We ran r²SCAN+rVV10 on Ag(111) + 10.4 F/nm² (adsorbed on the bare surface) (0.86 nm^2 surface supercell) (remark: a rebuilt layer, which a real surface needn't reach; from a provisional projection) and found that its mean ICOHP of the intact back bonds to Ag before the modification (surface Ag bonded to 1 F of the added atoms) is -0.61 eV and its mean ICOHP of the intact back bonds to Ag after the modification (surface Ag bonded to 1 F of the added atoms) is -0.59 eV.